Crystal & Case & Method & ⟨S²⟩ at 1 Å & ⟨S²⟩ at 1.1 Å & ⟨S²⟩ at 1.2 Å & ⟨S²⟩ at 1.3 Å & ⟨S²⟩ at 1.4 Å & ⟨S²⟩ at 1.5 Å \\
\hline
neutral Al atom interacting with a neutral Fe atom in vacuum & unrestricted formalism, lowest electronic state obtained & scalar-relativistic r2SCAN & 0.76 & 0.77 & 3.79 & 3.79 & 3.80 & 3.82 \\